DFT results

amorphous InGaZnO4, O atom (bonded to 1 In, 1 Ga and 1 Zn; to 1 In, 1 Ga and 2 Zn without the defect; 3.82 Å from the defect) at interstitial H (charge +1; as a hydroxyl; nearest metals Zn at 2.3 Å, Zn at 2.5 Å, In at 2.5 Å, In at 2.6 Å and In at 2.8 Å) | HSE06 on r2SCAN geometries (remark: such values missed their lab check; a learned potential made the glass) | ¹⁷O NMR quadrupolar coupling parameter C_Q: 4.82 MHz
amorphous SiO2 with 4.1 OH per nm², reaction O-[C4H12NSi]* + WCl5 → O-WCl4* + [C4H12NSi]Cl at a full inhibitor layer of bis(dimethylamino)dimethylsilane (bound by SiMe2(NMe2)2 + H* → SiC4H12N* + C2H7N; 2.1 per nm²), less one molecule per cell,, 1.45 nm² cell, gas at 10 Pa | transition-state theory on optB88-vdW//r2SCAN+rVV10 (remark: not checked against measurements; one patch of a glass that a learned potential made; the reference layer relaxed to a lower form; the slab has a lower form; with estimated vibrations) | log k (base 10, k in s⁻¹) for the surface reaction from the adsorbed state at 400 °C: -2.8
(0001) face of ruthenium with 25% of its hcp hollows filled by oxygen in a 2×2 superstructure, F atom (bonded to Hf; one of 2 alike) of intact adsorbed HfF4, coverage 0.99 per nm² | RPBE ΔSCF on r2SCAN+rVV10 geometries (remark: its lab check passed, but had no case like this) | F 1s core-level binding energy relative to E_F (calibrated against one experimental peak): 684.24 eV
Si(100)-(2×1) passivated with one F per dimer atom (two per dimer), etch step (*Ge)(*Si)SiF2 + HF(g) → (*Si)SiF3 + *GeH (HF breaking the Si-Ge back bond; once the site has reacted with 1 F2; Ge in place of one of the site's Si neighbours), 1.18 nm² cell | ωB97M-V//r2SCAN+rVV10 (remark: r2SCAN+rVV10 missed its lab check on barriers) | energy barrier from the adsorbed state: 1.56 eV | E_TS relative to the separated reactants: 1.21 eV | reverse reaction barrier: 2.37 eV | maximum energy climb along the reaction path, from any state to a later one: 1.56 eV
BuPO3H2 adsorbed on amorphous HfO2 with 6.7 OH per nm², coverage 0.42 per nm², intact | r2SCAN+rVV10 (remark: one small patch, and a learned potential made the glass; at best metastable, as a reacted form is lower in r2SCAN+rVV10) | shortest interfacial O-Hf bond, adsorbate O to substrate Hf: 2.23 Å | shortest H-bond donated by the adsorbate (O–H···O, H···acceptor distance): 1.47 Å | largest-magnitude change in O-H bond length on adsorption (signed): 0.084 Å | largest-magnitude change in P-O bond length on adsorption (signed): -0.051 Å
atomic Cl on the Mo(110) surface, 1.8 Cl atoms/nm², most stable site | rev-vdW-DF2 (remark: this method missed its lab check on pure metals) | adsorption energy (Cl taken from gaseous HCl minus ½ H2, negative if exothermic): -2.14 eV